DFT results

| compound | symmetry | case | functional | remark | work function [eV] |
|---|---|---|---|---|---|
| CuZr2 | #139 | (001) surface, 5.5 Å film | DFT (PBEsol) | - | 3.80 |
| GeSiCSn | P3m1 | (11-20) surface, 5.6 Å film | DFT (PBEsol) | - | 4.96 |
| TiTaSi2 | #187 | (11-20) surface, 8.7 Å film | DFT (PBEsol) | - | 3.58 |
| CdCl2-type cobalt dichloride | - | nanosheet, 4 layers | vdW-DF-cx | - | 6.13 |
| NbW2Mo | #35 | (010) surface, 9.0 Å film | revPBE | - | 4.49 |
| Ni3Al4 | #12 | (001) surface, 9.0 Å film | DFT (PBEsol) | - | 4.52 |
| ordered TaAs0.5P0.5 | - | (010) thin film, about 8 Å thick ({100} on the underlying tetragonal axes) | rev-vdW-DF2 | - | 4.94 |
| Ni2GeSi | P21 | (100) surface, 4.6 Å film | DFT-LDA | - | 4.69 |
| GeBi2Se2Te2 | #160 | nanosheet, 2 layers | DFT-LDA | doubtful | 6.02 |
| LuBa2Cu3O6 | P4/mmm | (101) surface, 7.2 Å film | DFT (PBEsol) | - | 3.37 |
| aluminium phosphide | - | (110) thin film, about 10 Å thick, with Sb for the outermost P | DFT (PBE) | - | 4.32 |
| CaBi2 | Cmcm | (001) surface, 9.0 Å film | DFT-LDA | - | 3.82 |